Simulation summary

| compound | space group | case | theory | specific surface energy [J/m2] |
|---|---|---|---|---|
| CsC6O3NH4 | P21/c | (102) surface | r2SCAN | 0.09 |